DFT results

Task: estimate the r²SCAN+D3(BJ) result for a neutral Se vacancy (next to 1 Cd and 3 Mg) in MgCd2Zn2Se5 (space group R3m) (40-atom cell, from the pure elements).
Answer: E$_{form}$ 3.80 eV